{"compound": "HfTi3Si4 (hafnium titanium silicide)", "space_group": "#6", "system": "Ge_Si defect (site 4 of 4), 25% Ge-doped", "method": "PBE", "density of electronic states g(E) within roughly 0.4 eV on either side of the Fermi level [states/eV per atom]": 0.404}
{"compound": "hexagonal La2O3", "space_group": "P-3m1", "system": "(0001) surface, 12.4 Å film", "method": "r2SCAN+rVV10", "IP [eV]": 5.8}
{"compound": "TaSe2 (tantalum selenide)", "space_group": "#194", "system": "2D slab, N = 5 layers", "method": "PBE", "density of states at the Fermi level [states/eV per atom]": 0.908}
{"compound": "AlAs (aluminum arsenide)", "system": "slab cut parallel to the (110) plane, thickness ~8 Å, P replacing the outermost As atoms", "method": "BLYP", "IP [eV]": 5.3}
{"compound": "Zn3CdCl8 (zinc cadmium chloride)", "space_group": "#166", "system": "V_Cl^× defect (next to 1 Cd and 2 Zn), 24-atom supercell", "method": "rev-vdW-DF2", "remark": "doubtful: the moment doesn't fit the electron count, so bands are partly filled on this k-mesh", "total spin moment per cell [μ_B]": 0.780, "highest spin magnetic moment among all atomic sites [μ_B]": 0.234}
{"compound": "RhCo intermetallic", "space_group": "#187", "system": "(11-20) surface, 7.9 Å thick layer", "method": "SevenNet-l3i5 (machine-learned potential)", "surface formation energy [J/m^2]": 2.0}
{"compound": "Ag2CuAl2 intermetallic", "space_group": "#71", "system": "(001) surface, 13.6 Å thick layer", "method": "PET-MAD-S 1.6 (machine-learned potential)", "surface formation energy [J/m^2]": 1.2}
{"compound": "monoclinic AlGaO3", "space_group": "C2/m", "method": "SevenNet-0 (machine-learned potential)", "volume [Å3/atom]": 10}
{"compound": "SnGeN2", "space_group": "#46", "system": "In_Sn defect, 1 out of 8", "method": "r²SCAN", "substitutional energy [eV]": 0.4}
{"compound": "MgPt2Al intermetallic", "system": "slab cut parallel to the (001) plane, around 10 Å in thickness, indices relative to the ordered structure's axes, outermost Mg exchanged for Zn", "method": "PBEsol", "mean NN distance [Å]": 2.548, "distance between the outermost atomic planes [Å]": 8.171, "distance from a substituent to the closest unsubstituted atom of the slab [Å]": 2.589}
{"compound": "SnSiO4", "space_group": "P21", "method": "HSE06@PBE", "computed largest energy gap near the Fermi level [eV]": 4.253, "computed energy gap between occupied and unoccupied states [eV]": 4.253}
{"compound": "Fe3MnPtNi intermetallic", "space_group": "#99", "system": "(110) surface, 7.2 Å thick layer", "method": "PBEsol", "remark": "doubtful", "density of electronic states g(E) within roughly 0.2 eV on either side of the Fermi level [states/eV per atom]": 1.311, "spin polarisation near the Fermi level [%]": -25.68, "highest spin magnetic moment among all atomic sites [μ_B]": 3.000}